r²SCAN, for the best-conducting or the mean polarisation gives CaAl4 (space group I4/mmm) (remark: above a zero of ε1 at 1.46 eV that is too damped to count) an energy of the lowest plasmon for the best-conducting or the mean polarisation of 13.48 eV.

r²SCAN, for the best-conducting or the mean polarisation gives CaW2B6 (space group Immm) an energy of the lowest plasmon for the best-conducting or the mean polarisation of 20.96 eV.

PBEsol, for the best-conducting or the mean polarisation predicts that CuS (space group P-6m2) (wavelength: 633, thickness: 200) has an energy of the lowest plasmon for the best-conducting or the mean polarisation of 1.63 eV.

r²SCAN, for the best-conducting or the mean polarisation predicts that KCu2S2 (space group Pnnm) has an energy of the lowest plasmon for the best-conducting or the mean polarisation of 2.01 eV.

PBEsol, for the best-conducting or the mean polarisation gives half-Heusler MgCuSb (space group F-43m) (wavelength: 250, thickness: 10) (remark: above a zero of ε1 at 0.71 eV that is too damped to count) an energy of the lowest plasmon for the best-conducting or the mean polarisation of 14.44 eV.

r²SCAN, for the best-conducting or the mean polarisation gives Ca2Zr2S5 (space group P-3m1) an energy of the lowest plasmon for the best-conducting or the mean polarisation of 11.92 eV.

r²SCAN, for the best-conducting or the mean polarisation predicts that Zn8BN (space group P3m1) (remark: above a zero of ε1 at 1.73 eV that is too damped to count) has an energy of the lowest plasmon for the best-conducting or the mean polarisation of 10.40 eV.

r²SCAN, for the best-conducting or the mean polarisation gives LiGeSb (space group F-43m) an energy of the lowest plasmon for the best-conducting or the mean polarisation of 5.01 eV.

PBEsol, for the best-conducting or the mean polarisation predicts that BaPtBi3 (space group I4mm) (wavelength: 633, thickness: 10) (remark: above a zero of ε1 at 0.65 eV that is too damped to count) has an energy of the lowest plasmon for the best-conducting or the mean polarisation of 10.50 eV.

r²SCAN, for the best-conducting or the mean polarisation predicts that SrPt2Ge2 (space group I4/mmm) has an energy of the lowest plasmon for the best-conducting or the mean polarisation of 14.32 eV.

r²SCAN, for the best-conducting or the mean polarisation predicts that CaCu3Zn2 (space group Cmmm) has an energy of the lowest plasmon for the best-conducting or the mean polarisation of 12.07 eV.

PBEsol, for the best-conducting or the mean polarisation gives NaB2P2 (space group Pmm2) (wavelength: 633, thickness: 10) an energy of the lowest plasmon for the best-conducting or the mean polarisation of 2.06 eV.

r²SCAN, for the best-conducting or the mean polarisation predicts that BaAuGe (space group P63/mmc) has an energy of the lowest plasmon for the best-conducting or the mean polarisation of 2.92 eV.

PBEsol, for the best-conducting or the mean polarisation gives SrPb5Sn2 (space group I4/mmm) (wavelength: 532, thickness: 10) an energy of the lowest plasmon for the best-conducting or the mean polarisation of 12.30 eV.

r²SCAN, for the best-conducting or the mean polarisation gives CaAu3Ge (space group P4/nmm) an energy of the lowest plasmon for the best-conducting or the mean polarisation of 11.06 eV.

r²SCAN, for the best-conducting or the mean polarisation gives LiMg2Pt (space group Fm-3m) (remark: above a zero of ε1 at 3.66 eV that is too damped to count) an energy of the lowest plasmon for the best-conducting or the mean polarisation of 6.88 eV.